Calculations on cadmium tin diphosphide chalcopyrite(102) surface with r2SCAN+rVV10 yield a surface energy σ of 0.85 J/m².

Calculations on the (100) surface of Mn2VO5 (C2/c) with r2SCAN+rVV10 yield a surface energy σ of 0.89 J/m².

With r2SCAN+rVV10, we obtain for hexagonal Sc$_2$GeN(10$\bar{1}$0) surface (P6$_3$/mmc, #194) a surface energy σ of 1.47 J/m².

Calculations on cubic Ga$_8$As$_7$N(110) surface (F$\bar{4}$3m, #216) with DFT (r2SCAN) yield a surface energy σ of 0.58 J/m².

Calculations on beta-disilver telluride(31$\bar{2}$) surface (P2$_1$/c, #14) with RPBE yield a surface energy σ of 0.02 J/m².

Calculations on orthorhombic Ti$_3$Ta$_2$MoB$_4$(131) surface (Amm2, #38) with DFT (r2SCAN) yield a surface energy σ of 3.14 J/m².

With DFT (r2SCAN), we obtain for the (100) surface of YSc4O (Cmcm) a surface energy σ of 1.05 J/m².

Calculations on the (100) surface of MgZrN2 (I41/amd) with DFT (r2SCAN) yield a surface energy σ of 1.31 J/m².